First-principles data

crystal & space group & functional & remark & net spin moment [Bohr magnetons per atom] \\
\hline
Mg2Zr3N5 & I4/mmm & DFT-r2SCAN & - & 0.00 \\
Li2TiTeO6 & Pnn2 & DFT-r2SCAN & - & 0.00 \\
SrLa3Sc2Ir2O12 & P1 & DFT-r2SCAN & the magnetic order is undecided & 0.05 \\
Ga2Al4O9 & C2/m & DFT-r2SCAN & - & 0.00 \\
AuHf30SnC15TeBr28 & Cm & DFT-r2SCAN & - & 0.01 \\
MgSnN2 & P3m1 & r2SCAN+rVV10 & - & 0.00 \\
Li7Ge2B3O12 & P-4 & B3LYP & - & 0.00 \\
MgCdO2 & Pna21 & DFT-r2SCAN & - & 0.00 \\
Al24SnGe4TcO48 & Cm & DFT-r2SCAN & the magnetic order is undecided & 0.04 \\
La29As24Te4Se3 & I4/mmm & r2SCAN+rVV10 & - & 0.00 \\
Sr2Ge & P-62m & r2SCAN-L & - & 0.00 \\
Ti2GaC MAX phase & P63/mmc & DFT-r2SCAN & - & 0.00 \\
Ni2Cu4Sn5 & C2/c & DFT (LDA) & - & 0.00 \\
Mn2FeAlC & P4/mmm & DFT-r2SCAN & - & 0.00 \\
PbS & P4/ncc & r2SCANh & - & 0.00 \\
BaV2WO6 & P-62m & DFT-r2SCAN & - & 0.00 \\
TaO2F & P3121 & DFT-HSE06 & - & 0.00 \\
Ba2CuO3 & Immm & r2SCAN+rVV10 & - & 0.00 \\
Ca11ZnC24 & Pm & r2SCANh & - & 0.00 \\
Na2CdO2 & C2/c & DFT-r2SCAN & - & 0.00 \\
Nb4S & P4/nmm & r2SCAN+D4 & - & 0.00 \\
Be11PtSe12 & Pmna & r2SCANh & - & 0.00 \\
TlLu7Ge4O20 & P-1 & DFT-r2SCAN & - & 0.00 \\
LuScN2 & R-3m & DFT-r2SCAN & - & 0.00 \\
Li2H4TeO6 & P1 & r2SCAN+D4 & - & 0.00 \\
MgHfAs2 & P-3m1 & DFT-r2SCAN & - & 0.00 \\
Magnéli phase Ti6O11 & - & r2SCAN+U & - & 0.00 \\
BaLaCuTe3 & Pnma & DFT-r2SCAN & - & 0.00 \\
HfTiO4 & I41/amd & DFT-r2SCAN & - & 0.00 \\
ScZrInB3 & P-3m1 & DFT-r2SCAN & the magnetic order is undecided & 0.06 \\
KTi3N4 & R-3m & DFT-r2SCAN & - & 0.00 \\
CaCoO2 & R-3m & DFT-r2SCAN & - & 0.00 \\